C_Si substitutional defect near the SiO2-on-4H-SiC polar-face interfaces (model 3), within the 4H-SiC layer, 6.4 Å from its C-polar (000-1) face adjoining SiO2 at interface 2, site bonded to 4 C
functional: r2SCAN
remark: one site in one model; shallow levels aren't counted
stable charge state across the 4H-SiC band gap: 0.00 e